First-principles data

crystal & method & result \\
\hline
Si migration along the Si²⁺–O–C path (C replacing Si³⁺) at the Si(110)/SiO$_2$ interface under -1.8% strain (model D, across-type path 12, Si–O–Si angle 134°) & DFT-HSE06 & formation energy referenced to the atom in crystalline Si 2.84 eV; energy difference for the hop (final minus initial) -0.853 eV \\
Si migration along the Si⁰–Si¹⁺–O pathway at the Si(111)/SiO$_2$ interface under -2.0% strain (model A, entry 18, Si–Si distance 2.39 Å, Si–O–Si angle 135°) & HSE06 (VASP, on relaxed structures, arrangements: 3, mesh: 4, test path: True) & formation energy referenced to the atom in crystalline Si 3.53 eV; E$_{mig}$ 0.352 eV \\
C hopping along NH(for O)-Hf(for Si⁴⁺)-O at a Si(001)/SiO2 interface, model B (around 12: Si-O-Si 138° and 133°) at -3.0% strain & PET-MAD (a learned potential) & formation energy referenced to the atom in crystalline Si 1.45 eV; energy difference for the hop (final minus initial) 3.32 eV \\
lead migration along the Si⁰–Si³⁺–O pathway in model A of the interface between (001) silicon and SiO$_2$ (entry 2, with Si–Si bond length 2.33 Å and Si–O–Si bond angle 124°) under an applied strain of +3.0% & PET-MAD (a learned potential) & formation energy referenced to the atom in crystalline Si 2.41 eV; energy difference for the hop (final minus initial) 0.354 eV \\
Tl hopping along Sn(for Si¹⁺)-O-Si⁴⁺ at a Si(110)/SiO2 interface, model A (across 33: Si-O-Si 160°) at -3.8% strain & PET-MAD (a learned potential) & formation energy referenced to the atom in crystalline Si 0.0668 eV; energy difference for the hop (final minus initial) 1.18 eV \\
Ge hopping along Ge(for Si¹⁺)-O-Si³⁺ at a Si(110)/SiO2 interface, model G (across 28: Si-O-Si 150°) at -2.0% strain & r²SCAN (VASP, relaxed, arrangements: 3) & formation energy referenced to the atom in crystalline Si 3.05 eV; energy difference for the hop (final minus initial) 2.09 eV \\
N hopping along O-Si⁴⁺-S(for O) in amorphous SiO2, model A (around 79: Si-O-Si 137° and 138°) at -3.0% strain & DFT-HSE06 & formation energy referenced to the atom in crystalline Si 2.90 eV; energy difference for the hop (final minus initial) -1.79 eV; E$_{mig}$ 1.54 eV \\
O-Ge-O migration pathway of Pb at the Si(110)–SiO$_2$ boundary with Ge in place of Si⁴⁺ (structural model D, 158° and 128° Si-O-Si angles around site 32) & HSE06 (VASP, on relaxed structures, arrangements: 3, test path: True) & formation energy referenced to the atom in crystalline Si 1.48 eV; E$_{mig}$ 0.221 eV \\
Al migration along O-Si⁴⁺-O at the Si(111)/SiO$_2$ interface under -3.0% strain (model A, around site 6, Si-O-Si angles 130° and 120°) & PET-MAD (a learned potential) & formation energy referenced to the atom in crystalline Si 1.70 eV; energy difference for the hop (final minus initial) 0.0665 eV \\
I hopping along NH(for O)-Ge(for Si⁴⁺)-O in amorphous SiO2, model A (around 116: Si-O-Si 154° and 141°) & PET-MAD (a learned potential) & formation energy referenced to the atom in crystalline Si -0.805 eV; E$_{mig}$ 1.57 eV \\
arsenic migration along the Si⁰–Si³⁺–O pathway in model A of the interface between (111) silicon and SiO$_2$ (entry 13, with Si–Si bond length 2.34 Å and Si–O–Si bond angle 133°) under an applied strain of -7.8% & PET-MAD (a learned potential) & formation energy referenced to the atom in crystalline Si 2.73 eV; energy difference for the hop (final minus initial) 2.67 eV \\
single B jump along O-Si-O (central Si in the +4 oxidation state) at the SiO$_2$-on-Si(111) interface (model A, site no. 8, Si-O-Si bond angles 131° and 117°) & PET-MAD (a learned potential) & formation energy referenced to the atom in crystalline Si 3.10 eV; energy difference for the hop (final minus initial) -0.0673 eV \\